First-principles data

| crystal | case | method | length of the shortest adsorbate-to-surface Si-Pd bond [Å] |
|---|---|---|---|
| SiH2I2 on clean Pd(111) | coverage 0.95 per nm², reacted: split into SiH (on Pd), H (on Pd) and 2 × I (on Pd), 1 Si-H and 2 I-Si bonds opened | vdW-DF2 | 2.29 |